Calculated properties

crystal & space group & case & functional & remark & result \\
\hline
(001) face of bare monoclinic WO3 & - & ordered monolayer of the amine C8H19N (R-NH2 → RNH2*, R = octyl), 3.69 molecules per nm², 2 per cell & optB88-vdW on rev-vdW-DF2 geometries & this kind of calculation missed its lab check; such changes were mostly too negative & change in work function on coating (the step in the vacuum level, with no band bending) -2.02 eV \\
gas-phase reaction Al(N(CH3)2)2(CH3O) → Al(N(CH3)2)2 + CH3O & - & - & rev-vdW-DF2//PBE0-D3(BJ) & not checked against measurements & reaction enthalpy at 298 K 446.8 kJ/mol \\
an isolated pair of neutral Ga and Cs atoms & - & lowest electronic state found, spin-unrestricted & scalar-relativistic r2SCAN & - & net number of unpaired spins (0.3 Å apart) 2; net number of unpaired spins (0.45 Å apart) 4; net number of unpaired spins (0.5 Å apart) 4; net number of unpaired spins (0.6 Å apart) 4; net number of unpaired spins (0.7 Å apart) 2; net number of unpaired spins (0.8 Å apart) 2 \\
polar orthorhombic (Pca21) Hf0.5Zr0.5O2 with S on 6.25% of the anion sites & - & stress-free, one quasi-random Hf16Zr16O60S4 cell & hybrid DFT (HSE06) & not checked against measurements & mean optical permittivity 4.93 \\
La on Mo's site in a stack of amorphous SiO2 between Mo(110) electrodes with 1.8 more O per nm² & - & 1.6 Å from the electrode's outer plane at interface 1, at a site bonded to 6 Mo + 2 O, 8.9×10¹³ per cm² & hybrid DFT (HSE06) & one site in one model; the defect moves or rebonds away from this site & Bader charge of the La atom 1.81 e \\
sinoite (Si2ON2) & - & Mg_Si & r2SCAN with HSE06 band edges + a polaron self-interaction correction & an unsure finite-size correction; a charge may not be stable; such peaks were too low in GaN & emission peak if radiative (electron capture at charge -1) 3.07 eV \\
B2H6 adsorbed on a bare AlN(10-10) slab & - & coverage 1.08 per nm², reacted: 1 of its B on 1 N, 1 of its B on 1 Al, rearranged, and in the adsorbate 1 B-H bond opened & RPBE-D3//r2SCAN+rVV10 & not checked against measurements; other products may be lower & reactive adsorption energy from the gas (negative if exothermic) -2.30 eV \\
h-BN-like bulk AlN (layers kept flat) with 25 cat.% In overall and alternating In-containing and In-free basal planes & - & stress-free, Al36In12N48 cell & DFT (PBEsol) & the same calculation in HSE06 missed its lab check & calculated band gap (counting any defect levels) 1.8 eV \\
otherwise H-covered Si0.25Ge0.75(001)-2×1, strained to the lattice of Si (−3.0%) & - & reaction SiHCl3(g) → SiHCl2* + Cl* (dissociative adsorption) at the two atoms of one dimer (bare Si and bare Si), 2.36 nm² cell & transition-state theory on RPBE//r2SCAN+rVV10 & r2SCAN+rVV10 missed its lab check on barriers; a barrierless path may exist; one random arrangement of the alloy & log10 of the rate of crossing the barrier in s⁻¹ (from the gas at 1 Torr, per free site, 300 °C) -3.9; log10 of the rate of crossing the barrier in s⁻¹ (from the gas at 1 Torr, per free site, 400 °C) -3.2; log10 of the rate of crossing the barrier in s⁻¹ (from the gas at 1 Torr, per free site, 500 °C) -2.6 \\
Ir(111) with a quarter monolayer of O adsorbed at fcc hollows in a (2×2) pattern & - & C atom (bonded to H, 2 C and Ru; one of 7 alike) of intact adsorbed Ru(EtCp)2, coverage 0.98 per nm² & RPBE ΔSCF on r2SCAN+rVV10 geometries & not checked against measurements; partly dissociated, with a bond stretched by over 18%; the hole is probably overscreened in this small cell & core-level C 1s binding-energy shift (relative to C bonded to H, 2 C and Ru in gaseous Ru(EtCp)2, 1.43, 1.43 and 2.18 Å from its heavy neighbours, after adding the adsorbate-free surface's work function) 0.74 eV \\
gaseous Zr(SH)4 & - & name: tetrakis(sulfanyl)zirconium & binary-encounter-Bethe (BEB) theory on Hartree-Fock orbitals with an ωB97M-V threshold & not checked against measurements; Hartree-Fock's electronic state may differ from DFT's & total electron-impact ionization cross section at 10 eV 0.0276 Å²; total electron-impact ionization cross section at 12 eV 1.00 Å²; total electron-impact ionization cross section at 15 eV 4.02 Å²; total electron-impact ionization cross section at 20 eV 9.09 Å²; total electron-impact ionization cross section at 30 eV 15.0 Å²; total electron-impact ionization cross section at 50 eV 19.0 Å² \\
reaction acac* → CH3C(CH)O* + CH3CO* on Ru(10-15) & - & acac: acetylacetonate & RPBE//rev-vdW-DF2 & not checked against measurements & reaction energy (each species adsorbed separately) 0.31 eV \\
step in which adsorbed Al(CH3)2Cl and adsorbed TiI4 react to give adsorbed Al(CH3)2ClI and adsorbed TiI3 on Al-terminated Al3Ti(110) & - & - & harmonic transition-state theory on RPBE//rev-vdW-DF2 & an adsorbate has partly split; close to its periodic image, so may depend on the cell's size; only an estimate, as no saddle converged & log10 of the forward rate constant in s⁻¹ (200 °C, per site at unit coverages) 7.9; log10 of the forward rate constant in s⁻¹ (300 °C, per site at unit coverages) 8.6; log10 of the forward rate constant in s⁻¹ (400 °C, per site at unit coverages) 9.1 \\
BaPdSb2 & No. 63 & r2SCAN structure, axes a < c < b & r2SCAN+SOC + Boltzmann transport with a constant mean free path & the same calculation in r2SCAN missed its lab check; without dispersion, so weakly bound layers or chains may lie too far apart; so anisotropic that a polycrystal's value can lie far from the mean & ordinary weak-field Hall coefficient at 295 K (negative if electron-like) (field along a) -8.33 ×10⁻¹⁰ m³/C; ordinary weak-field Hall coefficient at 295 K (negative if electron-like) (field along b) 3.83 ×10⁻¹⁰ m³/C; ordinary weak-field Hall coefficient at 295 K (negative if electron-like) (field along c) 22.4 ×10⁻¹⁰ m³/C; ordinary weak-field Hall coefficient at 295 K (negative if electron-like) (averaged over directions) 5.97 ×10⁻¹⁰ m³/C \\
elementary step CH3CNHCH3* → CH3CNHCH2* + H* on the Ni-terminated (100) surface of δ-Ni2Si (axes b < a < c) & - & - & harmonic transition-state theory on rev-vdW-DF2 & this method missed its lab check on barriers & log10 of the forward rate constant in s⁻¹ (200 °C) 6.1; log10 of the forward rate constant in s⁻¹ (300 °C) 7.2; log10 of the forward rate constant in s⁻¹ (400 °C) 8.0; log10 of the backward rate constant in s⁻¹ (300 °C, per site at unit coverages) 8.2 \\
a C dangling bond (backed by three Si) near the interface of SiO2 on the polar faces of 4H-SiC & - & 0.8 Å into the 4H-SiC from interface 2, the C face, (000-1), of 4H-SiC against SiO2, total charge -1, reaction: C-H + H in a bond of the channel → bare C + H2 & hybrid DFT (HSE06) & one path at one site in one model; the bonds that change differ from those named; an end point may not be fully relaxed; the reactants have a lower arrangement; this method missed its lab check & energy of the initial state relative to the neutral dangling bond alone, H2 in the gas and an electron at the conduction edge of 4H-SiC 0.96 eV \\
ZrVP & No. 62 & r2SCAN structure, axes b < a < c & DFT (PBEsol) & - & mean Fermi velocity 3.11 ×10⁵ m/s \\
adsorbed AlHCl on Al/Ir-terminated IrAl(110) & - & - & r2SCAN+rVV10//rev-vdW-DF2 & the same calculation in rev-vdW-DF2 missed its lab check; a bond is so stretched that an adsorbate may be little more than its pieces & formation energy (against Al(s) and HCl(g)) -3.79 eV \\
CoSi(100) slab with one Sb atom substituted at the Si site 0.6 Å below its Co/Si-terminated surface & - & Sb relaxes off the site & BEEF-vdW on rescaled rev-vdW-DF2 geometries & the same calculation in rev-vdW-DF2 missed its lab check on pure metals; the clean slab may be magnetic & substitution energy (Sb taken from gaseous SbH3 minus 3/2 H2, Si returned to solid Si) -0.62 eV \\
amorphous InGaZnO4 (cooled at 270 K/ps) & - & Ga atom (bonded to 4 O; 3.73 Å from the defect) at an O vacancy holding two H (charge +2; as one H on metal and a hydroxyl; the missing O was bonded to 2 In and 2 Ga; nearest metals Ga at 1.8 Å, In at 2.0 Å, Ga at 2.4 Å, In at 2.6 Å and In at 3.7 Å) & HSE06 on r2SCAN geometries & such values missed their lab check; a learned potential made the glass & quadrupole coupling C_Q of ⁷¹Ga 18.3 MHz \\
model SiOCH: methylated a-SiO2, 2.8 Si-CH3 nm⁻², 1.4 OH nm⁻² & - & reaction [C2H3O2]* + MoO2Cl2 → Cl* + [C2H3O2]MoO2Cl at a full inhibitor layer of acetic acid (bound by AcOH + OH* → C2H3O2* + H2O; 0.7 per nm²), 1.45 nm² cell & rev-vdW-DF2//r2SCAN+rVV10 & not checked against measurements; one patch of a glass that a learned potential made; the slab may have a lower form & reaction energy (from the separated reactants to the adsorbed products) -0.32 eV; reaction energy (from the separated reactants to the separated products) 0.23 eV \\
P21/c Hf0.5Zr0.5O2 with 6.25% of the cations replaced by Si & - & clamped to the polar phase's (001) plane at +3% biaxial strain, in its own lowest orientation, one quasi-random Hf15Zr15Si2O64 cell & r2SCAN+rVV10 & - & mean Born effective charge of Si 3.85 e; mean Born effective charge of Hf 5.14 e; mean Born effective charge of Zr 5.20 e; mean Born effective charge of O -2.54 e \\
amorphous In-Ga-Zn oxide (In:Ga:Zn = 4:2:3) & - & Zn atom (bonded to 4 O at 1.93 to 2.02 Å), defect-free, quenched sample 3 & DFT (r2SCAN) & such values missed their lab check; a learned potential made the glass & quadrupole coupling C_Q of ⁶⁷Zn 33.9 MHz; field-gradient asymmetry η 0.30 \\
B1 MgO & - & V_Mg, charge +1, spin 3/2, about C2v symmetry, nucleus: O with 5 Mg at 2.01 to 2.05 Å, 3.07 Å from the atom with the most spin & r2SCAN on HSE06 geometries & HSE06, which gave the structure, may spread the hole too far & net spin on the atom (in its Voronoi cell) 0.083 electrons \\
W & No. 229 & free-standing (100) slab, 3.01 nm thick,, 19 atomic layers, 300 K, current along [001] & RPBE on rescaled r2SCAN geometries & not checked against measurements & ballistic conductance per width 27.3 G₀/nm; ballistic conductance per cross-sectional area 0.696 ×10¹⁵ S/m²; ratio to the bulk's ballistic conductance per area 0.773; ratio to the bulk's conductivity (at the same constant relaxation time) 0.429 \\
the gas-phase dissociation RuF6 → RuF5 + F & - & - & r2SCAN-D4//ωB97X-D3(BJ) & not checked against measurements & bond dissociation energy at 0 K 2.40 eV \\
zinc blende GaAs & No. 216 & H_As, charge -2, H relaxed off the site, like an interstitial beside a vacancy, no free-carrier scattering, 1e20 defects/cm³ & HSE06 (partly with r2SCAN force constants) + T-matrix and Boltzmann transport & the same calculation in r2SCAN missed its lab check on dopants that give free carriers; the defect's scattering is probably a little low; may not be converged in the phonon mesh; from a small supercell, whose images affect the defect strongly; rough, as an atom is too loosely held to be harmonic & lattice thermal conductivity at 200 K 10.9 W/(m K); lattice thermal conductivity at 400 K 8.60 W/(m K); lattice thermal conductivity at 600 K 7.10 W/(m K) \\
c-BN & - & Ga_B, neutral & DFT (PBEsol) & - & on-site force constant of Ga (in any direction) 36.9 eV/Å² \\
PtSi (platinum silicide) & Pnma & off-center substitutional Cl at the Pt site & LAK + defect scattering theory & not checked against measurements; the crystal distorts easily, so it may depend on the cell; may depend on the cell's size; another form has nearly the same energy & residual resistivity in the dilute limit (averaged over directions) 52.5 μΩ cm per at.% \\
Al(CH3)3* → Al(CH3)2* + CH3* on Ru-precovered, Al-terminated RuAl(100) (22.3 Ru/nm²) & - & 1.07 nm² cell & harmonic transition-state theory on optB88-vdW//rev-vdW-DF2 & the same calculation in rev-vdW-DF2 missed its lab check on clean surfaces' barriers; the program warned about an electronic state; an adsorbed state may be short-lived; it may split as it lands; the layer is metastable; no saddle was found on the path; may be too fast, as any rise to the separated fragments isn't counted & log10 of the forward rate constant in s⁻¹ (200 °C) 12.8; log10 of the forward rate constant in s⁻¹ (300 °C) 13.1; log10 of the forward rate constant in s⁻¹ (400 °C) 13.1 \\
ZrO2:Ti (Pca2₁, Ti on 6.25% of cation sites) & - & (001) film at -1% biaxial strain, one quasi-random Zr30Ti2O64 cell, single domain, axis 1 the long one and 3 along the polarization as counted from fluorite & DFT (LDA) & not checked against measurements & piezoelectric constant d33,f of a clamped film (along its normal) -3.98 pm/V \\
gaseous SnCl2(py) & - & name: dichloro(pyridine)tin & ωB97M-V without VV10//ωB97X-D3(BJ) & - & dipole moment 7.67 D \\